At the r²SCAN level, platinum diffusing by the vacancy mechanism in orthorhombic Mo2C (No. 60) (on Mo's site, paired with a vacancy of Mo, axes a < c < b) (remark: not checked against measurements; activation energies built on it missed their lab check) shows an energy barrier for migration parallel to [001] of 2.77 eV, an upper-bound migration barrier for diffusion in the (010) plane of 2.79 eV, an upper bound on the migration barrier for three-dimensional diffusion of 2.96 eV and a highest saddle-point energy for solute jumps, relative to the most stable solute–vacancy pair of 2.16 eV.
According to r2SCAN on HSE06 geometries, lead incorporated on the gallium sublattice in hexagonal GaN (charge 0, spin 1/2, about C3v symmetry, nucleus: Ga with 4 N at 1.93 to 1.96 Å, 5.26 Å from the atom with the most spin, mean of 3 alike) (remark: the isotropic part lacks core polarization; in a test radical the isotropic part was over 25% off the all-electron value) has a gallium-69 contact hyperfine constant of -14.4 MHz and a b(⁶⁹Ga) (axial hf term, A∥ = a + 2b) of 1.90 MHz.